Computed values

Crystal  Symmetry  Theory  Result
Sc7O6N3  P-31m  r2SCAN meta-GGA  density 3.84 g/cm³; energy above competing phases 114 meV/atom; cohesive energy 6.84 eV/atom
Li1 Mo2 Na1 O12 V2  C2/m  r²SCAN+rVV10  density 3.90 g/cm³; energy above competing phases 79 meV/atom; cohesive energy 5.54 eV/atom; states at Fermi level 0.25 per eV per atom
B2 Ba2 O5  P-1  r2SCAN meta-GGA  density 4.40 g/cm³; energy above competing phases 9 meV/atom; cohesive energy 6.38 eV/atom
As7 Cu3 Na1 O32 S1 Sr8  P1  r²SCAN+U  density 4.10 g/cm³; energy above competing phases 20 meV/atom
Cu2 Hg1 Se3 Sn1 Te1  Cm  r²SCAN+rVV10  density 6.58 g/cm³; energy above competing phases 30 meV/atom; cohesive energy 3.16 eV/atom
Y2Ti3O9  Pnma  r2SCAN meta-GGA  density 4.71 g/cm³; energy above competing phases 52 meV/atom; cohesive energy 6.95 eV/atom
B2 Bi1 O6 Sc1  R-3  r2SCAN meta-GGA  density 5.41 g/cm³; energy above competing phases -4 meV/atom; cohesive energy 6.21 eV/atom
Ba1 Pd1 Si1  P2_13  r2SCAN meta-GGA  density 6.00 g/cm³; energy above competing phases -108 meV/atom; cohesive energy 4.41 eV/atom; states at Fermi level 0.22 per eV per atom
B1 Ga1 Ge11 Mn11 O36  P1  r²SCANh  density 4.95 g/cm³; energy above competing phases 26 meV/atom
Ca2 Hg3 Mg1 O6  P6_3/mcm  r2SCAN meta-GGA  density 6.99 g/cm³; energy above competing phases 16 meV/atom; cohesive energy 3.85 eV/atom
PbY2Te4  R-3m  r²SCAN+rVV10  density 6.13 g/cm³; cohesive energy 4.39 eV/atom
Al2 B9 La2  I4/mmm  r2SCAN meta-GGA  density 4.49 g/cm³; energy above competing phases 32 meV/atom; cohesive energy 5.99 eV/atom; states at Fermi level 0.20 per eV per atom
Ba8Sr8Ca7GdMo8O47N  P1  r2SCAN meta-GGA  density 5.44 g/cm³; energy above competing phases 18 meV/atom; cohesive energy 5.81 eV/atom
MoAlSi  P3212  r2SCAN meta-GGA  density 5.90 g/cm³; energy above competing phases 17 meV/atom; cohesive energy 5.03 eV/atom; states at Fermi level 0.54 per eV per atom
B1 Be2 F2 O3 Rb1  R32  r2SCAN meta-GGA  density 2.96 g/cm³; energy above competing phases -31 meV/atom; cohesive energy 5.80 eV/atom
Cd1 Li6 Te4  Fd-3m  r²SCAN+rVV10  density 3.86 g/cm³; energy above competing phases 108 meV/atom; cohesive energy 2.86 eV/atom; states at Fermi level 0.09 per eV per atom
Na2 S1 Se1  P-6m2  r²SCAN+rVV10  density 2.84 g/cm³; energy above competing phases 7 meV/atom; cohesive energy 3.01 eV/atom
AlSiO2(AsO4)  P212121  r²SCAN+rVV10  density 2.74 g/cm³; energy above competing phases 76 meV/atom; cohesive energy 5.60 eV/atom
Ac1 Ir1 O3  Pnma  r²SCAN+rVV10  density 11.76 g/cm³; energy above competing phases 81 meV/atom; cohesive energy 6.21 eV/atom
As4 Ti5  P6_3/mcm  r2SCAN meta-GGA  density 6.37 g/cm³; energy above competing phases 123 meV/atom; cohesive energy 4.79 eV/atom; states at Fermi level 0.69 per eV per atom
Cu4 Sn4 Ti3  I-42m  r2SCAN meta-GGA  density 6.80 g/cm³; energy above competing phases 39 meV/atom; cohesive energy 4.02 eV/atom
BaYGe  I4/mmm  r2SCAN meta-GGA  density 4.98 g/cm³; energy above competing phases 79 meV/atom; cohesive energy 4.02 eV/atom; states at Fermi level 0.29 per eV per atom
Be5TiN4  Pnnm  r2SCAN meta-GGA  density 3.45 g/cm³; energy above competing phases 86 meV/atom; cohesive energy 5.51 eV/atom
C13 Hf11 Sc3  R-3m  DFT (PBEsol)  density 10.90 g/cm³; energy above competing phases 38 meV/atom; states at Fermi level 0.29 per eV per atom
Lu1 N2 Zr1  P4/nmm  r2SCAN meta-GGA  density 9.67 g/cm³; energy above competing phases 13 meV/atom; cohesive energy 6.88 eV/atom; states at Fermi level 0.21 per eV per atom
Cu2 In2 Li1 Na2 S10 Tl3  C2  r2SCAN meta-GGA  density 4.60 g/cm³; energy above competing phases 43 meV/atom; cohesive energy 3.28 eV/atom
Cs1 I3 Pr2 Te2  Cmcm  r2SCAN meta-GGA  density 4.78 g/cm³; energy above competing phases 52 meV/atom
Cs1 Sc3 Te4  P-3m1  DFT (PBEsol)  density 5.46 g/cm³; energy above competing phases 7 meV/atom; states at Fermi level 0.39 per eV per atom
Bi2 Ca5 Se2  C2/m  r²SCAN+rVV10  density 4.26 g/cm³; energy above competing phases 206 meV/atom; cohesive energy 3.82 eV/atom
F24 P8 Pt1 Ru1  P-42m  HSE06+D3  density 2.91 g/cm³
Ge5 Hf4 Se5  I4/mmm  r²SCAN+rVV10  density 9.01 g/cm³; energy above competing phases 120 meV/atom; cohesive energy 5.23 eV/atom; states at Fermi level 0.19 per eV per atom
NaSn2I3Br2  Cmcm  r2SCAN meta-GGA  density 4.06 g/cm³; energy above competing phases 51 meV/atom; cohesive energy 2.61 eV/atom